Calculated properties

crystal; case; method; remark; result
NH2* on NH-precovered Ru(0001), 5.9 NH nm⁻²; A = 1.02 nm²; RPBE//rev-vdW-DF2; "the same calculation in rev-vdW-DF2 missed its lab check on clean surfaces; the layer rearranges into a lower form than its reference"; "formation energy (against NH3(g) and H2(g)) 0.03 eV; change in adsorption energy from the clean surface (positive if weaker) 0.21 eV"
CHCHC(C)O adsorbed on Mo(321); -; r²SCAN+rVV10//rev-vdW-DF2; the same calculation in rev-vdW-DF2 missed its lab check; formation energy (against CH4(g), H2O(g) and H2(g)) 2.80 eV